the gas-phase bond fission of CoO2 yielding CoO + O was studied in ωB97M-V//ωB97X-D3(BJ) (remark: not checked against measurements; a ground state's spin is unsure; spin-contaminated), where its BDE at 0 K equals 3.32 eV.